DFT results

DFT (r2SCAN) predicts that Sb6O8S in R-3 has a m_h* (harmonic average over directions) of 1.165 m_e, a shear modulus (VRH average) of 17.85 GPa, a Young's modulus (Voigt–Reuss–Hill average) of 45.93 GPa, a C11 of 89.43 GPa, a C12 of 25.35 GPa and a C13 of 12.54 GPa.
DFT (r2SCAN) predicts that CuAuCs4As2 in C2/m (+1.5% axial strain along [100] at fixed cross-section) has a wavenumber of the lowest-lying optical phonon at the Brillouin zone centre (negative if imaginary) of 32.78 cm^-1.
DFT (r2SCAN) predicts that AlTa in P21/m has an average DOS within approximately ±0.2 eV of the Fermi level of 0.433 states/eV per atom, a mean carrier speed at the Fermi energy of 4.738 10⁵ m/s, a shear modulus (VRH average) of 62.82 GPa, a Young's modulus (Voigt–Reuss–Hill average) of 167.2 GPa, a Hill-averaged Poisson ratio of 0.331 and a longitudinal wave speed c_L in a polycrystal of 4.885 km s⁻¹.
hybrid DFT (HSE06) predicts that Mo2Si in I4/mcm (+1.8% shear strain between [100] and [001]) (remark: without LO-TO splitting) has a maximum zone-center phonon frequency (no LO-TO splitting) of 476 cm^-1.
DFT-PBEsol gives Mg5Se2Te3 in R3m a static dielectric constant κ of 8.
revM06 predicts that half-Heusler BiPtSc has a calculated smallest valence-to-conduction band gap at the same k-point of 0.369 eV.
DFT (r2SCAN) predicts that Ga5N2Sb3 in R3m has a mean atomic volume of 21 A^3/atom.
hybrid DFT (HSE06) predicts that ordered AgIn0.5Al0.5O2 in P-3m1 has a calculated smallest valence-to-conduction band gap at the same k-point of 3.018 eV.